Compound; Symmetry; Case; Method; Surface energy γ [J/m²]
Ga4ZrO8; C2/m; (001) surface; r²SCAN; 1.06
pentaniobium trisilicide; I4/mcm; (103) facet; r²SCAN; 2.70